* silicon difluoride (SiF2) [Cmcm, No. 63]: r2SCAN with independent particles and HSE06's gap independent-particle electronic dielectric constant 2.62, photovoltaic efficiency limit for an absorber thickness of 500 nm 3.9 %, abs. coeff. (589 nm) 0.00 per μm
* K3LiCuSiAs3 [P2_1/m, No. 11]: r2SCAN with independent particles and HSE06's gap independent-particle electronic dielectric constant 7.54, photovoltaic efficiency limit for an absorber thickness of 500 nm 19.8 %, abs. coeff. (589 nm) 19.07 per μm
* CaCu3O4 [Pm-3n]: r2SCAN+U with independent particles and r2SCAN+U's gap independent-particle electronic dielectric constant 7.52, abs. coeff. (589 nm) 23.94 per μm